Computed values

- threefold-coordinated C atom (Si_3≡C•) near the interface of SiO₂ on polar 4H-SiC faces, 0.8 Å into the 4H-SiC from interface 2, the C face, (000-1), of 4H-SiC against SiO2, total charge -1, reaction: C-H + H in a bond of the channel → bare C + H2: HISS (remark: one path at one site in one model; the bonds that change differ from those named; more than one step, with one saddle converged; only one step of a longer route, starting from an intermediate; the bond breaks after this top; the same calculation in HSE06 missed its lab check) energy of the transition state relative to the neutral dangling bond alone, H2 in the gas and an electron at the conduction edge of 4H-SiC 0.98 eV